{"compound": "Ni2B", "space_group": "I4/mcm, no. 140", "system": "Te at the B position (Te_B), site fraction 1/8", "method": "PBEsol", "density of electronic states g(E) within roughly 0.4 eV on either side of the Fermi level [states/eV per atom]": 0.612}
{"compound": "Pd3RhHf4", "space_group": "Pm, no. 6", "system": "Zn at the Pd position (Zn_Pd) (site 2 of 3), site fraction 1/12", "method": "MS-PBEl", "remark": "doubtful: it includes the strain energy of another functional's geometry", "substitution energy E_sub [eV]": 1.27}
{"compound": "Sc12In3Sn", "space_group": "P4/mmm", "method": "r2SCAN", "unit-cell parameter a [angstrom]": 4.523, "lattice parameter c [angstrom]": 18.08}
{"compound": "Ni4CaSb2", "space_group": "P42/mnm, no. 136", "system": "neutral vacancy on the Ca sublattice (V_Ca), supercell of 28 atoms", "method": "r2SCAN", "density of electronic states g(E) within roughly 0.4 eV on either side of the Fermi level [states/eV per atom]": 0.814}
{"compound": "YBa3Sb2O9", "space_group": "P-3m1, no. 164", "method": "HSEsol", "density of electronic states g(E) within roughly 0.4 eV on either side of the Fermi level [states/eV per atom]": 0.071}
{"compound": "Tl2MoNaF6", "space_group": "Fm-3m, no. 225", "system": "In at the Tl position (In_Tl), site fraction 1/6", "method": "r2SCAN", "unit-cell parameter a [angstrom]": 8.601, "average distance from the dopant site to its 12 nearest neighbors [angstrom]": 3.042, "ΔV_atom/V_atom [%]": -0.019}
{"compound": "Pt2Rh7", "space_group": "P-31m, no. 162", "method": "PET-MAD-S 1.6 (machine-learned potential)", "B0 [GPa]": 244}
{"compound": "Rh2La3", "space_group": "R-3, no. 148", "system": "Zr at the La position (Zr_La) (4-fold site), site fraction 1/18", "method": "r2SCAN", "substitution energy E_sub [eV]": 0.57}
{"compound": "MoTa(110) surface", "space_group": "P4mm, no. 99", "system": "6.8-Å-thick slab", "method": "HSE06", "remark": "doubtful: it includes the strain energy of another functional's geometry", "γ_surf [J m-2]": 3.16}
{"compound": "NbAlSr2O6", "space_group": "I4/m, no. 87", "system": "neutral O self-interstitial (O_i), 40-atom cell, chemical potentials of the pure elements", "method": "optB88-vdW", "remark": "doubtful: it includes the strain energy of another functional's geometry", "formation energy [eV]": 1.88}
{"compound": "Zr2Ge3SiN8", "space_group": "R3m", "system": "Sb substituting for Si, 1 in 4", "method": "PET-OMat-S (machine-learned potential)", "substitution energy E_sub [eV]": 2.97}
{"compound": "Mn3Ge", "space_group": "I4/mmm, no. 139", "method": "PBEsol", "density of electronic states g(E) within roughly 0.4 eV on either side of the Fermi level [states/eV per atom]": 0.709, "spin polarization near the Fermi level [%]": -37.06, "maximum local spin moment [Bohr magnetons]": 2.639, "observed": "ordered moment 1.7 μB (D0_22, for Mn, 298 K, composition Mn3.4Ge, site II, alternative solution)"}